Computed values

| compound | symmetry | theory | result |
|---|---|---|---|
| YSc3 | #59 | r2SCAN meta-GGA | Y-4d N(EF) per eV per Y atom 0.70; Sc-3d N(EF) per eV per Sc atom 0.80 |
| TiNiRh4Zn2 | #123 | r2SCAN meta-GGA | Ti-3d N(EF) per eV per Ti atom 0.25; Ni-3d N(EF) per eV per Ni atom 0.15; Rh-4d N(EF) per eV per Rh atom 0.22; Zn-3d N(EF) per eV per Zn atom 0.007 |
| Sc8CuC4 | #87 | r2SCAN meta-GGA | Sc-3d N(EF) per eV per Sc atom 0.66; Cu-3d N(EF) per eV per Cu atom 0.070; C-2p N(EF) per eV per C atom 0.047 |
| CrNb2Te6 | #2 | r2SCAN+rVV10 | Nb-4d N(EF) per eV per Nb atom 0.85; Cr-3d N(EF) per eV per Cr atom 0.19; Te-5s N(EF) per eV per Te atom 0.005; Te-5p N(EF) per eV per Te atom 0.21 |
| PdI2Br | #59 | r2SCAN+rVV10 | Pd-4d N(EF) per eV per Pd atom 0.64; I-5p N(EF) per eV per I atom 0.91; Br-4p N(EF) per eV per Br atom 0.39 |
| Ta5Ge3 | #140 | r2SCAN meta-GGA | Ta-5d N(EF) per eV per Ta atom 0.52; Ge-4s N(EF) per eV per Ge atom 0.006; Ge-4p N(EF) per eV per Ge atom 0.082 |
| BaMg2IrGe | #123 | r2SCAN meta-GGA | Ba-5d N(EF) per eV per Ba atom 1.06; Ir-5d N(EF) per eV per Ir atom 0.44; Ge-4s N(EF) per eV per Ge atom 0.006; Ge-4p N(EF) per eV per Ge atom 0.28 |
| CrFeSi2 | P21 | r2SCAN meta-GGA | Cr-3d N(EF) per eV per Cr atom 0.45; Fe-3d N(EF) per eV per Fe atom 0.37; Si-3p N(EF) per eV per Si atom 0.039 |
| Ag5Au6 | #12 | r2SCAN meta-GGA | Ag-4d N(EF) per eV per Ag atom 0.041; Au-5d N(EF) per eV per Au atom 0.073 |
| AgAu4Zn15 | #123 | r2SCAN meta-GGA | Ag-4d N(EF) per eV per Ag atom 0.036; Au-5d N(EF) per eV per Au atom 0.049; Zn-3d N(EF) per eV per Zn atom 0.006 |
| BaSrAgZn | Amm2 | r2SCAN meta-GGA | Ba-5d N(EF) per eV per Ba atom 1.22; Sr-4d N(EF) per eV per Sr atom 0.67; Ag-4d N(EF) per eV per Ag atom 0.028; Zn-3d N(EF) per eV per Zn atom 0.005 |
| SrMgAgAl2 | #44 | r2SCAN meta-GGA | Sr-4d N(EF) per eV per Sr atom 0.62; Ag-4d N(EF) per eV per Ag atom 0.047; Al-3p N(EF) per eV per Al atom 0.52 |
| Ca2NbIr4Ge3 | #115 | r2SCAN meta-GGA | Ca-3d N(EF) per eV per Ca atom 0.46; Nb-4d N(EF) per eV per Nb atom 1.45; Ir-5d N(EF) per eV per Ir atom 0.59; Ge-4s N(EF) per eV per Ge atom 0.048; Ge-4p N(EF) per eV per Ge atom 0.40 |
| Cu6CoGeS8 | F-43m | r2SCAN meta-GGA | Cu-3d N(EF) per eV per Cu atom 0.56; Co-3d N(EF) per eV per Co atom 0.98; Ge-4s N(EF) per eV per Ge atom 0.005; Ge-4p N(EF) per eV per Ge atom 0.024; S-3p N(EF) per eV per S atom 0.58 |
| W2Rh5Pt | Amm2 | r2SCAN meta-GGA | W-5d N(EF) per eV per W atom 0.46; Rh-4d N(EF) per eV per Rh atom 0.89; Pt-5d N(EF) per eV per Pt atom 0.59 |
| YCu2 | P6/mmm | r2SCAN meta-GGA | Y-4d N(EF) per eV per Y atom 0.83; Cu-3d N(EF) per eV per Cu atom 0.068 |